First-principles data

Sc2AlGaSb4 (P4/mmm) was studied in MS2, where its density of states within about 0.2 eV of the Fermi level equals 0.489 states/eV per atom.
Within DFT-PBEsol, titanium monosilicide (Cmmm, #65) (under 2.5 GPa) is found to have a density of states within about 0.2 eV of the Fermi level of 0.522 states/eV per atom.
Cd3Se2Te (P-3m1, #164) was studied in PBE+D3(BJ), where its density of states within about 0.2 eV of the Fermi level equals 0.229 states/eV per atom, its shear modulus (Hill average) equals 27.89 GPa, its Young's modulus (Hill average) equals 72.75 GPa, its elastic constant C11 equals 96.25 GPa, its elastic constant C12 equals 42.51 GPa and its elastic constant C13 equals 46.70 GPa.
TiTa2NbC4 (C2/m, #12) (uniaxially strained by -1% along [100]) was studied in revTPSS, where its density of states within about 0.2 eV of the Fermi level equals 0.324 states/eV per atom.
Within WC, C54-titanium disilicide (+0.75% equibiaxial strain in (001)) is found to have a density of states within about 0.2 eV of the Fermi level of 0.365 states/eV per atom, an energy relative to the unstrained cell of 1.685 meV/atom and a mean in-plane stress, positive in tension of 2.450 GPa.
Within DFT-PBE, AuBe5-type ZrNi5 (F-43m) (-0.8% biaxial strain in the (111) plane) is found to have a density of states within about 0.2 eV of the Fermi level of 1.155 states/eV per atom, a spin polarisation near the Fermi level of -22.15 %, a largest spin moment on one atom of 0.264 μB, an energy relative to the unstrained cell of 1.864 meV/atom and a mean in-plane stress, positive in tension of -2.751 GPa.
CoAg2Cu (Pmm2, #25) was studied in DFT-PBE, where its density of states within about 0.2 eV of the Fermi level equals 0.934 states/eV per atom, its spin polarisation near the Fermi level equals -67.56 % and its largest spin moment on one atom equals 1.631 μB.
Within rVV10, ordered Si0.6Ge0.4 (R-3m, #166) is found to have a density of states within about 0.2 eV of the Fermi level of 0.429 states/eV per atom.
Within BLYP, Au2VCS (P-6m2) is found to have a density of states within about 0.2 eV of the Fermi level of 0.823 states/eV per atom.
Pd2Ni2AuIn5 (Pm, #6) (+1% equibiaxial strain in (001)) was studied in DFT-PBE (remark: doubtful), where its density of states within about 0.2 eV of the Fermi level equals 0.410 states/eV per atom.
Within DFT-PBEsol, Ru (Im-3m) is found to have a density of states within about 0.2 eV of the Fermi level of 1.893 states/eV per atom, a mean Fermi velocity of 3.779 10⁵ m/s and an energy relative to the hcp structure of 661.2 meV/atom.
Within DFT-r2SCAN, MnSnNSb (P3m1) (remark: doubtful) is found to have a density of states within about 0.2 eV of the Fermi level of 0.269 states/eV per atom and a spin polarisation near the Fermi level of -9.95 %.
Within DFT-r2SCAN, ordered Mg0.5Zn0.5 (P-6m2, #187) is found to have a density of states within about 0.2 eV of the Fermi level of 0.285 states/eV per atom and a mean Fermi velocity of 11.68 10⁵ m/s.
Ni3Cd3Te4 (Pm, #6) (-0.8% equibiaxial strain in (010)) was studied in r²SCAN+rVV10, where its density of states within about 0.2 eV of the Fermi level equals 0.454 states/eV per atom.
Within rSCAN, niobium-tin (Pm-3m, #221) (under 3 GPa) is found to have a density of states within about 0.2 eV of the Fermi level of 0.936 states/eV per atom and a mean Fermi velocity of 3.086 10⁵ m/s.
RhPt (R-3m) (-1.5% biaxial strain in the (10-10) plane) was studied in LDA (VWN), where its density of states within about 0.2 eV of the Fermi level equals 1.611 states/eV per atom and its mean Fermi velocity equals 4.475 10⁵ m/s.
Within DFT-PBEsol, Mn2NiAuSb2 (R3m, #160) is found to have a density of states within about 0.2 eV of the Fermi level of 0.286 states/eV per atom, a spin polarisation near the Fermi level of 24.39 % and a largest spin moment on one atom of 3.861 μB.
Within DFT-PBEsol, MnFePd3Ni3 (Pmmm, #47) (uniaxially strained by +0.8% along [010]) is found to have a density of states within about 0.2 eV of the Fermi level of 0.680 states/eV per atom, a spin polarisation near the Fermi level of -38.50 %, a largest spin moment on one atom of 3.644 μB, an energy relative to the unstrained cell of 0.407 meV/atom and a uniaxial stress, positive in tension of 1.354 GPa.
WMoIrPt (Pmm2, #25) was studied in DFT (LDA), where its density of states within about 0.2 eV of the Fermi level equals 0.513 states/eV per atom and its mean Fermi velocity equals 5.331 10⁵ m/s.
Within DFT (LDA), TaSbSe5 (Pm, #6) (under 12 GPa) is found to have a density of states within about 0.2 eV of the Fermi level of 0.426 states/eV per atom.
Ba2SbTaO6 (P4/mmm, #123) was studied in DFT-PBEsol, where its density of states within about 0.2 eV of the Fermi level equals 0.119 states/eV per atom.
Within DFT-PBEsol, a 2D slab of InSbSe3 is found to have a density of states within about 0.2 eV of the Fermi level of 0.251 states/eV per atom.
Within DFT-r2SCAN, In (Pm-3m) is found to have a density of states within about 0.2 eV of the Fermi level of 0.523 states/eV per atom and a mean Fermi velocity of 13.74 10⁵ m/s.
Mg2Ag3In3 (P-6m2, #187) was studied in DFT-PBE, where its density of states within about 0.2 eV of the Fermi level equals 0.298 states/eV per atom.